Va_{Sn}^{×} in orthorhombic SnZrS3Se in Imm2, No. 44 (calculated in a cell of 24 atoms) was studied in r²SCAN, where its average outward displacement of the defect's nearest neighbors equals -0.300 Å and its displacement d_max of the most displaced host atom equals 2.157 Å.